DFT results

| compound | space group | system | functional | remark | result |
|---|---|---|---|---|---|
| Sn$_3$Si$_2$Ge | Imm2, No. 44 | -1.5% biaxial strain in the (001) plane, other dimensions held | PBE0-1/3 | - | computed lowest direct bandgap 2.371 eV; energy relative to the unstrained structure 5.877 meV atom⁻¹; average in-plane stress (σ$_{xx}$ + σ$_{yy}$)/2 (tensile > 0) -2.436 GPa |
| scheelite-type lanthanum orthoarsenate | - | at 1.5 GPa | HSE06+BSE | doubtful | binding energy of the lowest zero-momentum exciton 0.801 eV; first bright exciton energy E$_X$ 5.618 eV; n(589 nm) with excitonic effects 1.973 |